* Ru$_3$IrO$_8$ (Cmmm), biaxially strained by +2% in the (010) plane: GGA-PBE DOS within ~0.4 eV of E$_F$ 0.599 states/eV per atom, energy difference ΔE with respect to the unstrained lattice 15.79 meV per atom, mean in-plane stress σ$_∥$ (positive = tensile) 11.70 GPa
* Li$_8$HfO$_6$ (R-3): PET-OMAD-S (machine-learned potential) cell volume per atom 8.7 A^3/atom
* GeHf3O8 (P2/m): HSE06@PBE computed E$_{gap}$ 4.08 eV
* Cd$_3$ZnTe$_2$Se$_2$ (Pm), biaxially strained by -1.5% in the (001) plane: PET-OMat-S (machine-learned potential) cell volume per atom 30.8 A^3/atom
* HfTiSi2O8 (Immm): RPBE harmonic average of the effective mass of holes over crystal directions 1.889 m_0
* Zn$_2$Cd$_3$S$_4$Te (I-4m2): PET-OMat-S (machine-learned potential) (remark: without LO-TO splitting) highest optical phonon frequency at Γ 282 cm⁻¹
* Mg$_7$SSe$_6$ (Imm2): GGA-PBEsol electron effective mass m* 0.19 m_0
* HfTiB$_2$ (Pmc2$_1$), uniaxial strain ∥ [100]: +2%: revPBE cell volume per atom 12.2 A^3/atom
* PbMgZnN$_2$ (P2/c): GGA-PBEsol (remark: doubtful: it includes the strain energy of another functional's geometry) E$_f$ 0.02 eV per atom
* TiVO3 (R3c): DFT-LDA (remark: not the ground state) DOS within ~0.2 eV of E$_F$ 0.555 states/eV per atom, spin polarization near E$_F$ 54.30 %, maximum site-projected spin moment 1.032 μ_B
* Al$_2$SeS, freestanding sheet, -1.5% in-plane biaxial strain: PBE+D3 (remark: doubtful) E$_{vac}$ − E$_{CBM}$ 4.00 eV
* KBiO$_2$ (R-3m): GGA-PBEsol elastic modulus C$_{33}$ 110.7 GPa, elastic modulus C$_{44}$ 34.02 GPa, Poisson's ratio (Voigt–Reuss–Hill average) 0.273, longitudinal acoustic velocity (polycrystalline average) 4.337 km/s, polycrystalline transverse sound velocity 2.425 km/s, Debye temperature (elastic) 311.4 K
* Hf$_2$TiMoSi$_4$ (Pmmm), at 8 GPa: r²SCAN distance from molybdenum to the furthest atom in its first coordination sphere 2.866 Å, relative change in volume ΔV/V$_0$ -5.187 %
* L21 Ni$_2$MnSi: r²SCAN total magnetic moment per atom 1.07 μB per atom
* CuPt-ordered InGaAs2 (R3m): r²SCAN cell volume per atom 25.6 A^3/atom
* YbSnWO6 (P4mm), at 6 GPa: GGA-PBEsol lattice constant a 3.827 Å, c 7.917 Å, calculated density 8.187 g/cc, avg. NN distance r$_{NN}$ 1.963 Å, shortest bond length from W to its first coordination sphere 1.843 Å, distance from tungsten to the furthest atom in its first coordination sphere 1.916 Å